Computed values

With HSE06, we obtain for Cu substituting for La in A-type La2O3 (charge -1, spin 1/2, about Cs symmetry, nucleus: La with 7 O at 2.34 to 2.94 Å, 5.01 Å from the atom with the most spin) (remark: hardly checked against measurements for such a metal; the isotropic part lacks core polarization) an A_iso(¹³⁹La) of 7.04 MHz and a b(¹³⁹La) (A∥ = a_iso + 2b) of 2.21 MHz.